Simulation summary

| Crystal | Space group | Case | measured | Functional | Result |
|---|---|---|---|---|---|
| Ta4Nb3C7 | R-3m | Ge substituting for C (site 2 of 4), 14.3% Ge | - | DFT (r2SCAN) | lattice parameter along the a axis 3.155 Å; lattice parameter c 59.15 Å; average nearest-neighbor distance at the 6-coordinate dopant site 2.868 Å; relative change in mean atomic volume 8.679 % |
| Pd3Pt5Si2Ge6 | #6 | - | - | DFT (r2SCAN) | lattice parameter along the a axis 5.721 Å; b-axis lattice constant 7.269 Å; lattice parameter c 6.151 Å |
| TiSnS3Se | #44 | Sb-on-Se substitution (Sb_Se), sublattice concentration 1/6 | - | DFT (r2SCAN) | lattice parameter along the a axis 6.914 Å; b-axis lattice constant 7.745 Å; lattice parameter c 10.57 Å; average nearest-neighbor distance at the 4-coordinate dopant site 2.872 Å; relative change in mean atomic volume 2.690 % |
| TiCuAl4 | #139 | - | - | DFT (r2SCAN) | lattice parameter along the a axis 6.359 Å; lattice parameter c 5.476 Å |
| ordered In0.375Ga0.625Te0.125Se0.875 | #156 | - | - | r2SCAN+D3(BJ) | lattice parameter along the a axis 3.885 Å; lattice parameter c 33.16 Å |
| ordered In0.5Ga0.5As0.5Sb0.5 | #8 | - | - | DFT (r2SCAN) | lattice parameter along the a axis 14.38 Å; b-axis lattice constant 4.328 Å; lattice parameter c 7.493 Å; ρ 5.514 g cm⁻³; mean distance to the closest neighbouring atom 2.565 Å; angle between the a and c axes of the conventional cell 100.1 ° |
| ordered SnSi1.5Ge1.5C | #5 | - | - | DFT (r2SCAN) | lattice parameter along the a axis 11.39 Å; b-axis lattice constant 5.264 Å; lattice parameter c 8.234 Å |
| chalcopyrite AgGaSe2 | - | - | a = 5.985, c = 10.9 Å (chalcopyrite, 298 K) | DFT (r2SCAN) | lattice parameter along the a axis 6.018 Å; lattice parameter c 10.99 Å |
| InCdTiCl6 | #149 | - | - | DFT (r2SCAN) | lattice parameter along the a axis 6.662 Å; lattice parameter c 6.751 Å |
| ordered Cd0.2Zn0.8Se0.8Te0.2 | #8 | - | - | DFT (r2SCAN) | lattice parameter along the a axis 7.123 Å; b-axis lattice constant 4.112 Å; lattice parameter c 17.21 Å |
| TaRh2Ga | P4/mmm | - | - | DFT (r2SCAN) | lattice parameter along the a axis 2.883 Å; lattice parameter c 6.993 Å |
| Ir3Fe4 | I4/mmm | - | - | DFT-PBEsol | lattice parameter along the a axis 2.799 Å; lattice parameter c 22.17 Å; ρ 15.29 g cm⁻³; mean distance to the closest neighbouring atom 2.465 Å; average distance between Fe and its 12 nearest neighbours 2.585 Å |